Calculated properties

## indium aluminum nitride InAl₇N₈ in Cm, no. 8, tungsten-for-indium substitution (WIn), an ordered alloy
DD-RSH-CAM results
full width at half maximum of the emission band at room temperature for hole capture at charge +1: 0.62 eV

## monoclinic HfO2 in P21/c, Ni on Hf's site
DD-RSH-CAM results
remark: a charge may not be stable; this method missed its lab check on levels
full width at half maximum of the emission band at room temperature for electron capture at charge -1: 0.68 eV

## zinc-blende InP in F-43m, Mo on In's site
DD-RSH-CAM results
full width at half maximum of the emission band at room temperature for hole capture at charge 0: 0.28 eV

## HfSiO4 in I41/amd, Zr on Hf's site
DD-RSH-CAM results
full width at half maximum of the emission band at room temperature for hole capture at charge -1: 0.74 eV

## 2H-tungsten disulfide, interstitial nitrogen atom (Nᵢ)
DD-RSH-CAM results
remark: a lower state may be missing; this method missed its lab check on levels
full width at half maximum of the emission band at room temperature for electron capture at charge 0: 0.22 eV

## ceria (cerium dioxide) in Fm3̄m, no. 225, interstitial zinc atom (Znᵢ)
DD-RSH-CAM results
remark: a lower state may be missing; this method missed its lab check on levels
full width at half maximum of the emission band at room temperature for hole capture at charge +1: 0.67 eV

## gallium arsenide, tungsten-for-gallium substitution (WGa)
DD-RSH-CAM results
full width at half maximum of the emission band at room temperature for hole capture at charge 0: 0.26 eV

## 4H-silicon carbide, rhodium-for-silicon substitution (RhSi), on the 2b site with 4 C neighbours at a mean 1.89 Å
HSE06 results
full width at half maximum of the emission band at room temperature for hole capture at charge 0: 0.41 eV

## rutile titanium dioxide in P4₂/mnm, no. 136, indium-for-titanium substitution (InTi)
HSE06 results
remark: a lower state may be missing; a charge may not be stable; not checked against measurements
full width at half maximum of the emission band at room temperature for electron capture at charge 0: 0.70 eV

## YAl3N4 in Cm, Mo on Y's site, an ordered alloy
DD-RSH-CAM results
full width at half maximum of the emission band at room temperature for hole capture at charge +1: 0.61 eV

## tetragonal BTO in P4mm, no. 99, lanthanum-for-titanium substitution (LaTi)
DD-RSH-CAM results
remark: the perfect host is probably unstable at 0 K; this method missed its lab check on levels
full width at half maximum of the emission band at room temperature for electron capture at charge 0: 0.72 eV

## beta-silicon nitride, manganese-for-silicon substitution (MnSi)
DD-RSH-CAM results
remark: this method missed its lab check on levels
full width at half maximum of the emission band at room temperature for electron capture at charge -1: 0.75 eV

## rutile SnO2 in P42/mnm, Zn on Sn's site
DD-RSH-CAM results
full width at half maximum of the emission band at room temperature for electron capture at charge 0: 0.71 eV

## zinc selenide, interstitial molybdenum atom (Moᵢ)
HSE06 results
remark: a lower state may be missing; this method missed its lab check on levels
full width at half maximum of the emission band at room temperature for hole capture at charge +1: 0.30 eV

## zincblende boron nitride, silicon-for-nitrogen substitution (SiN)
HSE06 results
remark: not checked against measurements
full width at half maximum of the emission band at room temperature for electron capture at charge 0: 0.72 eV

## CaF2 in Fm-3m, O on F's site
DD-RSH-CAM results
remark: this method missed its lab check on levels
full width at half maximum of the emission band at room temperature for hole capture at charge -1: 0.85 eV